crystal & symmetry & method & result \\
\hline
IrBiTe & Pca2_1 & r²SCAN & volume per atom 23.6 A^3/atom \\
Sb2GaP3 & R3 & PBEsol & minimum optical phonon frequency ω_min at the Γ point (imaginary modes negative) -66.01 cm-1 \\